rhombohedral RhRu₅ (space group R32) by SevenNet-l3i5 (machine-learned potential) => formation energy per atom 0.00 eV atom⁻¹
tetragonal GaIn₂P₂As (space group I4̄m2) by LDA (remark: doubtful: it includes the strain energy of another functional's geometry) => formation energy per atom -0.24 eV atom⁻¹